Simulation summary

We ran TASK on O_i near the interfaces of the HfO₂/SiO₂/Si(110) stack (0.4 Å into the Si from interface 1, the upper (110) face of Si against SiO2, bonded to 2 Si at charge 0) (remark: one site in one model; shallow levels aren't counted) and found that its stable charge across the gap of Si is 0.00 e.